DFT results

Task: estimate the r2SCAN+rVV10//rev-vdW-DF2 result for N2H4 bound to the (001) face of β-Mo2N terminated by both molybdenum and nitrogen (remark: the same calculation in rev-vdW-DF2 missed its lab check on binding energies).
Answer: adsorption free energy in the harmonic approximation at 200 °C and 10 Pa -0.60 eV, adsorption free energy in the harmonic approximation at 300 °C and 10 Pa -0.33 eV and adsorption free energy in the harmonic approximation at 400 °C and 10 Pa -0.07 eV

Task: estimate the r2SCAN+rVV10 result for the reaction N-H* + IiPr → N* and (IiPr·H)* (IiPr = 1,3-diisopropylimidazol-2-ylidene) on a-Si3N4 with 4.3 NH2/nm² and 4.3 NH/nm² (2.33 nm² periodic slab model) (remark: not checked against measurements; its edge-sharing tetrahedra may be unusually reactive; one patch of a glass that a learned potential made; the slab has a lower form).
Answer: ΔE, separated reactants → adsorbed products -0.82 eV

Q: What does DFT (LDA) give for GaN:Sc (8.33 cat%), layered hexagonal structure with the layers fixed flat (stress-free, Ga44Sc4N48 SQS supercell, one configuration)?
A: The lattice parameter a is 3.316 Å and the c-axis lattice constant is 4.616 Å.

Q: What does r2SCAN+rVV10 give for a free-standing (100) film of 6 cation layers cut from brookite (Pbca) TiO2 (indexed on a 9.2 × 5.4 × 5.1 Å cell, with 3 H2O taken up on each face per 28 Å² cell) (remark: not checked against measurements)?
A: The surface relaxation of the metal-layer spacing d_1,2 compared with the bulk crystal (first layer outermost, mean of both surfaces) is -1.6 %, the surface relaxation of the metal-layer spacing d_2,3 compared with the bulk crystal (first layer outermost, mean of both surfaces) is -0.2 % and the surface relaxation of the metal-layer spacing d_3,4 compared with the bulk crystal (first layer outermost, mean of both surfaces) is -0.5 %.

Q: What does optB88-vdW on rev-vdW-DF2 geometries give for an ordered monolayer of the thiol C11H24S (R-SH → RS* + ½ H2, R = undecyl) on bare Cu(100) (4.51 molecules per nm², 2 per cell) (remark: this kind of calculation missed its lab check; without the metal adatoms that real thiolates bind; such changes were mostly too negative; noisy by about 0.05 eV)?
A: The work function shift relative to the uncoated surface is -1.79 eV.

Task: estimate the r2SCAN with HSE06 band edges result for interstitial N in ceria (CeO2) (Fm-3m) (remark: a lower state may be missing; a charge may not be stable; a further charge may be stable; the carriers may be the host's own).
Answer: lowest charge state that is stable -3 e

Task: estimate the transition-state theory on rev-vdW-DF2//r2SCAN+rVV10 result for HfCl4 adsorbed on a full inhibitor layer of trimethoxy(propyl)silane (bound by Si(nPr)(OMe)3 → SiC6H15O3* + ½ H2; 1.8 per nm²) on pristine Pt(111) (1.67 nm² slab cell, gas phase at 10 Pa) (remark: not checked against measurements; with estimated vibrations).
Answer: log10 θeq of the intact molecule at 250 °C, neglecting reactions -2.2

Task: estimate the transition-state theory on r2SCAN+rVV10 result for the reaction O-[C3H9Si]* + HfCl4 → O-HfCl3* + [C3H9Si]Cl at a full inhibitor layer of (dimethylamino)trimethylsilane (bound by SiMe3(NMe2) + H* → SiC3H9* + C2H7N; 2.7 per nm²), less one molecule per cell, on amorphous Al2O3 with 7.2 OH/nm² (1.11 nm² slab cell, gas phase at 10 Pa) (remark: not checked against measurements; one patch of a glass that a learned potential made; the slab has a lower form; with estimated vibrations).
Answer: log10 of the net rate per site in s⁻¹ at 150 °C, for this reaction in the absence of competing ones -8.6, log10 of the net rate per site in s⁻¹ at 250 °C, for this reaction in the absence of competing ones -4.4 and log10 of the net rate per site in s⁻¹ at 350 °C, for this reaction in the absence of competing ones -1.7